bare (0001) surface of α-Al₂O₃, surface Al atom (bonded to 3 O, and to F of the adsorbate; 0.5 Å above the adsorbate-free surface's top heavy atom) beside reacted MoF6 (split into F4Mo (on Al and O) and 2 × F (on Al)), areal coverage of 0.73 per square nanometer; r2SCAN on r2SCAN+rVV10 geometries (remark: other products may be lower); Bader charge on Al in the ground state: 2.49 e; Al Bader charge (core-hole state, incl. hole charge): 3.00 e